Simulation summary

Ba3Sr2Si2N6 (C2/c) by DFT-r2SCAN => nearest neighbours (Si–N) 1.74 Å, nearest neighbours (Sr–N) 2.51 Å, nearest neighbours (Ba–N) 2.65 Å
InNbF6 (R-3) by DFT-r2SCAN => nearest neighbours (Nb–F) 1.91 Å, nearest neighbours (In–F) 2.75 Å
RbLiO (Pnma) by DFT-r2SCAN => nearest neighbours (Li–O) 1.88 Å, nearest neighbours (Rb–O) 2.88 Å
Ca5P3H (P63/mcm) by DFT-r2SCAN => nearest neighbours (Ca–H) 2.63 Å, nearest neighbours (Ca–P) 2.82 Å
Sr2HfZrO6 (Fm-3m) by DFT-r2SCAN => nearest neighbours (Hf–O) 2.06 Å, nearest neighbours (Zr–O) 2.07 Å, nearest neighbours (Sr–O) 2.92 Å
K2NaCuF6 (Fm-3m) by DFT-r2SCAN => nearest neighbours (Cu–F) 1.89 Å, nearest neighbours (Na–F) 2.21 Å, nearest neighbours (K–F) 2.90 Å
PtGeTe (P213) by DFT-r2SCAN => nearest neighbours (Pt–Ge) 2.54 Å, nearest neighbours (Ge–Te) 2.67 Å
WMo3 (Fm-3m) by DFT-r2SCAN => nearest neighbours (Mo–Mo) 2.73 Å, nearest neighbours (W–Mo) 2.73 Å
sodium hydrosulfide (P21/m) by DFT-r2SCAN => nearest neighbours (H–S) 1.35 Å, nearest neighbours (Na–S) 2.87 Å
Sr3WN4 (Pmn21) by DFT-r2SCAN => nearest neighbours (W–N) 1.85 Å, nearest neighbours (Sr–N) 2.40 Å
MgCd2Se3 (Imm2) by r2SCAN+rVV10 => nearest neighbours (Mg–Se) 2.56 Å, nearest neighbours (Cd–Se) 2.64 Å
Sr3CoO5 (I4/mcm) by r2SCAN+U => nearest neighbours (Co–O) 1.78 Å, nearest neighbours (Sr–O) 2.45 Å
KTb2CuS4 (Cmcm) by DFT-r2SCAN => nearest neighbours (Cu–S) 2.32 Å, nearest neighbours (Tb–S) 2.71 Å, nearest neighbours (K–S) 3.12 Å
SrMg2P2 (P-3m1) by DFT-r2SCAN => nearest neighbours (Mg–P) 2.60 Å, nearest neighbours (Sr–P) 3.14 Å
Ba2P7Br (P21/m) by r2SCAN+rVV10 => nearest neighbours (P–P) 2.14 Å, nearest neighbours (Ba–P) 3.31 Å, nearest neighbours (Ba–Br) 3.33 Å
NaCaIrH6 (F-43m) by DFT-r2SCAN => nearest neighbours (Ir–H) 1.67 Å, nearest neighbours (Ca–H) 2.54 Å, nearest neighbours (Na–H) 2.54 Å